Simulation summary

r²SCAN+rVV10//rev-vdW-DF2 gives CH3C(CH)OH* → CH3C(CH)O* + H* on Ir(111) (remark: not checked against measurements) a reaction energy (each species adsorbed separately) of -0.52 eV.
DFT (r2SCAN) predicts that an O atom (bonded to 1 In, 1 Ga and 1 Zn; 3.45 Å from the defect) at interstitial H (charge -1; as H on metal; nearest metals Zn at 1.6 Å, Ga at 2.6 Å, Ga at 2.7 Å, Ga at 3.1 Å and Ga at 3.1 Å) in amorphous In-Ga-Zn oxide (In:Ga:Zn = 2:3:1) (remark: such values missed their lab check; a learned potential made the glass; usually not the lowest form at this charge; the sign means little, as η is near 1) has a quadrupole coupling C_Q of ¹⁷O of -4.65 MHz and a field-gradient asymmetry η of 0.98.
r²SCAN+rVV10 gives wurtzite AlN co-doped with Ti on 8.33% of cation sites and C on 8.33% of anion sites (fully relaxed, single Al44Ti4C4N44 SQS) an effective coordination number of C of 4.0 and a mean bond length of C of 1.937 Å.
r²SCAN+rVV10 predicts that the reaction Si-C + H2 → Si-H + H-C of one molecule with one Si-C bond in hydrogen-free a-SiOC containing 9 at.% carbon (Si42C10O64 cell) (at one 1.89 Å bond picked as typical, with the attacked Si bonded to 2 O and 2 C, and the leaving C to 4 Si at angles of 84°, 103° and 112° to the bond, with the molecule beside it, before it reacts) (remark: the glass is a bond-switching model) has a distance from the attacked Si to the leaving C of 1.88 Å, a distance from the attacked Si to the molecule's attacking H of 3.19 Å, a distance from the molecule's attacking H to the transferred H of 0.74 Å and a distance from the leaving C to the transferred H of 4.57 Å.
ωB97M-V//ωB97X-D3(BJ) predicts that the gas-phase protolysis IrCp(CO)2 + HI → IrI(CO)2 + CpH has a Eckart tunneling factor at the highest transition state (100 °C) of 2.4, a Eckart tunneling factor at the highest transition state (200 °C) of 1.7, a Eckart tunneling factor at the highest transition state (300 °C) of 1.4 and a Eckart tunneling factor at the highest transition state (400 °C) of 1.3.
DFT-PBEsol gives the band of the bend of OH bonded to Si (one mode per cell) at the reacting site before the step O-H* + SiMe3(NMe2) → O-SiMe3* + HNMe2 on Si(100)-(2×1), with one OH and one H on each dimer, and every OH on the same side of the row (1.2 nm² cell) (remark: not checked against measurements; rough, from few k-points) an infrared intensity (per cell, summed over both in-plane directions) of 110 km/mol.
r²SCAN+rVV10 predicts that Be/Ti co-substituted wurtzite AlN with cation-site fractions of 8.33% Be and 8.33% Ti (fully relaxed, single Al40Be4Ti4N48 SQS, single domain) (remark: this method missed its lab check) has a piezoelectric constant d33 of 7.2 pm/V, a piezoelectric constant d31 of -2.6 pm/V, a piezoelectric constant d15 of -1.9 pm/V and a piezoelectric constant d33,f of a clamped film (along c) of 5.33 pm/V.
RPBE//rev-vdW-DF2 predicts that the reaction chd* → cyclo[CH2CHCHCHCHCH]* + H* on Ni(111) (chd: 1,3-cyclohexadiene) has an activation barrier from the adsorbed reactant of 0.30 eV and an energy of the transition state relative to the gas-phase reactant of 0.18 eV.
r²SCAN+rVV10 predicts that polar orthorhombic (Pca21) ZrO2 with La on 6.25% of the cation sites and Ta on 6.25% of the cation sites ((001) layer biaxially strained by 0%, one Zr28La2Ta2O64 quasirandom cell, no configurational averaging) has a mean Bader charge of La of 2.15 e, a mean Bader charge of Zr of 2.69 e, a mean Bader charge of Ta of 3.03 e and a mean Bader charge of O of -1.34 e.
CCSD(T)//ωB97X-D3(BJ) gives H⁻ formation from gaseous C2H3 by electron-induced ion-pair dissociation, leaving CH2C⁺ (parent molecule: vinyl radical) (remark: not checked against measurements) a thermochemical threshold energy at 0 K of 13.94 eV.
DFT (r2SCAN) gives S trapped at a vacancy of Ni in NiAl (Pm-3m) (S next to 8 Al and 6 Ni, including the vacancy's formation, S taken from S2 gas, removed Ni referred to the pure element) (remark: not checked against measurements) a solution energy (without zero-point energy) of 2.06 eV and a solution energy (with zero-point energy) of 2.06 eV.
HSE06-D3(BJ)//r²SCAN+rVV10 predicts that the reaction S-H* + HfCl4 → S-HfCl3* + HCl (first ligand exchange) on Ge(100)-(2×1), with one SH and one H on each dimer, and every SH on the same side of the row (1.28 nm² cell) (remark: r2SCAN+rVV10 missed its lab check on barriers; no saddle was found) has an activation barrier (from the adsorbed state) of 1.04 eV and an overall barrier (largest rise from any state to a later one, desorption included) of 1.04 eV.